MoTiSi3C5 (#156), +1% biaxial strain in the (0001) plane; WC; near-Fermi-level density of states (DOS, window half-width ≈ 0.2 eV): 0.304 states/eV per atom
MgLiNaS2 (#156); r2SCAN (remark: doubtful); direction-averaged hole mass mh (harmonic mean): 1.105 m_0
Sn2Mn2InLi (#74); BEEF-vdW; ΔHf: 0.03 eV atom⁻¹
Rh3Cu (P4/mmm); MACE-MPA-0 (machine-learned potential); softest optical mode frequency at q = 0 (negative if unstable): 117.0 cm^-1
CoAs2 (P21/c), -0.5% uniaxial strain along [010]; PBEsol (remark: without LO-TO splitting); highest-frequency Γ mode without LO–TO splitting: 334 cm^-1
Al6P5As (#115), +1.6% uniaxial strain along [001], other dimensions held; r2SCAN; average distance from each atom to its closest neighbor: 2.392 angstrom; shortest As–X distance (X in the first shell): 2.444 angstrom; longest As–X distance (X = first-shell neighbor): 2.444 angstrom
ordered Ag2Si0.5Ge0.5Se3 (#8); PBEsol; softest optical mode frequency at q = 0 (negative if unstable): 22.96 cm^-1
K4CdAs2 (R-3m); PET-OMAD-S (machine-learned potential) (remark: without LO-TO splitting); highest-frequency Γ mode without LO–TO splitting: 259 cm^-1